the reaction CH2CNHCH2* → CH2CNHCH* + H* on Rh(111) by rev-vdW-DF2 => d(C–H) at the transition state for the bond being cleaved 1.41 Å, magnitude of the TS imaginary frequency with the slab atoms held fixed 809 cm⁻¹, q_ads(TS), net Bader charge -0.17 e, ZPE correction to the forward barrier -0.20 eV
CH2C(C)C(C)CHO(ads) → CH2C(C)C(C)CO(ads) + H(ads) on the Ru(0001) surface by rev-vdW-DF2 => d(C–H) at the transition state for the bond being cleaved 1.56 Å, magnitude of the TS imaginary frequency with the slab atoms held fixed 733 cm⁻¹, q_ads(TS), net Bader charge -1.44 e, ZPE correction to the forward barrier -0.17 eV
CH2NC(ads) → CHNC(ads) + H(ads) on the Ir(111) surface by rev-vdW-DF2 => d(C–H) at the transition state for the bond being cleaved 1.43 Å, magnitude of the TS imaginary frequency with the slab atoms held fixed 704 cm⁻¹, q_ads(TS), net Bader charge -0.50 e, ZPE correction to the forward barrier -0.13 eV
*CCHCHCHCC + *O → *CCCHCHCC + *OH on Mo(111) by rev-vdW-DF2 => d(C–H) at the transition state for the bond being cleaved 1.38 Å, d_TS(H-O), forming bond 1.36 Å, magnitude of the TS imaginary frequency with the slab atoms held fixed 1421 cm⁻¹, q_ads(TS), net Bader charge -3.78 e, ZPE correction to the forward barrier -0.19 eV
reaction Ir(acac)* → Ir(CH3C(O)CHC(CH2)O)* + H* on Al/Ir-terminated IrAl(110), acac: acetylacetonate by rev-vdW-DF2 => d(C–H) at the transition state for the bond being cleaved 1.46 Å, magnitude of the TS imaginary frequency with the slab atoms held fixed 797 cm⁻¹, q_ads(TS), net Bader charge -1.19 e, ZPE correction to the forward barrier -0.12 eV
cleavage of hydrogen from surface-bound CH3C(CH)O, with CH2C(CH)O and H both staying adsorbed, on NiSi2(111) terminated by silicon by rev-vdW-DF2 => d(C–H) at the transition state for the bond being cleaved 1.62 Å, magnitude of the TS imaginary frequency with the slab atoms held fixed 923 cm⁻¹, q_ads(TS), net Bader charge -1.84 e, ZPE correction to the forward barrier -0.15 eV
cleavage of hydrogen from surface-bound CH3CH(CH3)NCHCH3, with CH3CH(CH3)NCCH3 and H both staying adsorbed, on CoSi2(111) terminated by silicon by rev-vdW-DF2 (remark: the barrier may be too low, as DFT didn't follow the whole path) => d(C–H) at the transition state for the bond being cleaved 1.41 Å, magnitude of the TS imaginary frequency with the slab atoms held fixed 318 cm⁻¹, q_ads(TS), net Bader charge -0.65 e, ZPE correction to the forward barrier -0.15 eV
reaction Pt(Cp)* → Pt(cyclo[CCHCHCHCH])* + H* on Si-terminated PtSi(011) (axes b < a < c) by rev-vdW-DF2 (remark: the barrier may be too low, as DFT didn't follow the whole path) => d(C–H) at the transition state for the bond being cleaved 1.58 Å, magnitude of the TS imaginary frequency with the slab atoms held fixed 867 cm⁻¹, q_ads(TS), net Bader charge -1.36 e, ZPE correction to the forward barrier -0.15 eV